Simulation summary

| Crystal | Space group | Theory | Bulk modulus K [GPa] |
|---|---|---|---|
| Ga3Zn2Zr | Cmmm, #65 | r²SCAN | 101 |
| La2Ni3RuGe4 | P-4m2 | r²SCAN | 127 |
| Mn3Ni4Ga | I4/mmm | r²SCAN | 156 |
| WTaSeS3 | Pm, #6 | r²SCAN+rVV10 | 56 |
| Zn2Au4CuCa | R-3m, #166 | r²SCAN | 82 |
| Be2SeS | I-42d | r²SCAN | 88 |
| Zn2Cu7La3 | R-3m, #166 | r²SCAN | 82 |
| C10H8Cl2HgN2S2 | C2/c, #15 | r²SCAN+rVV10 | 12 |
| Y2OSe2 | Pnma | r²SCAN | 74 |
| Bi2FeHo6 | P-62m, #189 | r²SCAN+rVV10 | 62 |
| MgSr14Ba | Amm2, #38 | r²SCAN | 12 |
| Ga4Rh5Ge | P4/mmm, #123 | r²SCAN | 206 |
| Ta4GeC2As | P-6m2, #187 | r²SCAN | 231 |
| In3Pt2 | P-3m1, #164 | r²SCAN | 128 |
| CrSO4·3H2O | Cc, #9 | r²SCAN+U | 42 |
| ZrNb5C5 | C2/m | r²SCAN | 259 |
| Ni2FeCa4C5 | C2/m, #12 | r²SCAN | 81 |
| Zr6C3O2 | C2/m, #12 | r²SCAN | 192 |
| La3Mg2Al | P4/mmm | r²SCAN | 37 |
| Ti5VC3 | Cmmm | r²SCAN | 199 |
| silver trifluoride (AgF3) | Pnma, #62 | r²SCAN | 15 |
| Cu2SrF8 | I-4, #82 | r²SCAN | 36 |
| kappa-phase Mo4Hf9B | - | r²SCAN | 151 |
| Sr2Rh4ZnGe3 | P-4m2 | r²SCAN | 117 |
| Pt3Sc2Si2 | Pbam, #55 | r²SCAN | 179 |
| Pd5AgSe8 | F-43m, #216 | r²SCAN | 86 |
| ZnMnWO6 | P42nm | r²SCAN+U | 212 |
| Na2In2B2P4O18H2 | P21/c, #14 | r²SCAN | 68 |
| W2Co3Rh3 | Pm | r²SCAN | 265 |
| VHgO3 | P-1, #2 | r²SCAN+rVV10 | 52 |
| MgCa3Te4 | P4/mmm, #123 | r²SCAN+rVV10 | 43 |
| SrNi2GeAs | I4mm | r²SCAN | 74 |